DFT results

crystal & space group & functional & static dielectric constant \\
\hline
Y2MgVO6 & P21/c & r²SCAN+U and HSE06 & 21.4 \\